First-principles data

We ran r²SCAN on the (001) surface of IrCo4 (I4/mmm) (8.5 Å film) and found that its average DOS within approximately ±0.2 eV of the Fermi level is 0.814 states/eV per atom, its spin polarization around the Fermi energy is -40.84 % and its largest local magnetic moment (spin contribution) is 2.008 Bohr magnetons.
When Mg2Zr6Co5Ru3 (Pm) is calculated with PBEsol, the magnetic moment per atom is 0.06 μB per atom.
When tetragonal FeCrNbTa (110) (P4mm, #99) (film thickness 8.6 Å) is calculated with r²SCAN, the surface energy σ is 2.54 J/m².
We ran r²SCAN+rVV10 on monoclinic LiPoO2Br (P21/m, #11) and found that its conduction-band effective mass is 1.11 m_e.
We ran PBEsol on Cu on the Co site (Cu(Co)) (next to 4 Co, 6 Fe and 4 Ni) in triclinic NiCo3Fe3 (P1, #1) (1/12 substitution) and found that its energy of substitution is 0.27 eV.
When hexagonal Ga3RuCa2 (10-10) (P63/mmc, #194) (film thickness 4.7 Å) is calculated with PBEsol, the surface energy σ is 0.92 J/m².
We ran PBEsol on trigonal Zn2Cd2SeTe3 (P3m1, #156) and found that its calculated occupied-unoccupied gap is 0.166 eV.
We ran PBEsol on tetragonal ZnIr2Cr (110) (P4/mmm, #123) (film thickness 5.8 Å) (remark: doubtful) and found that its magnetic moment per atom is 0.21 μB per atom.